DFT results

With HSE06 hybrid DFT, we obtain for Cu3Ag (P63/mmc) (remark: doubtful: it includes the strain energy of another functional's geometry) a formation energy of 0.1 eV/atom.